DFT results

## pyrochroite manganese hydroxide
r²SCAN+U+rVV10 results
theoretical band gap: 2.25 eV

## RbCoO2 in Cmce
r2SCAN results
volume: 17.1 Å³/atom

## LiAgIn<sub>2</sub>Se<sub>4</sub> in I-4
r²SCAN+rVV10 results
volume: 26.7 Å³/atom

## Na4BaO3 in Imm2
HSE06 results
volume: 17.8 Å³/atom

## CuInF<sub>6</sub> in P-31c
r2SCAN results
volume: 12.2 Å³/atom

## Bi11Sb in Cm
r²SCAN+D4 results
volume: 35.6 Å³/atom

## V<sub>3</sub>ClF<sub>5</sub> in Cmmm
r2SCAN results
largest atomic moment: 2.27 μB
magnetisation: 0.00 T
lead of parallel spins over the best other order: -4 meV per magnetic atom

## MgHF<sub>3</sub>·H<sub>2</sub>O in P1
r2SCAN results
net magnetic moment: 0.00 μB/atom